Computed values

Ba3Ac2UAs6 (C2/m) by r2SCAN+rVV10 -> electron effective mass m* 29.00 m_e